Computed values

## Ga2Zn2Ca2Ba (No. 166)
DFT-HSE06 results
computed band gap: 0.00 eV

## HgAg2GeTe4 (No. 82), platinum dopant on a silver site (site 1 of 2), 1 in 8
MACE-MPA-0+D3(BJ) (machine-learned potential) results
energy of substitution: 0.16 eV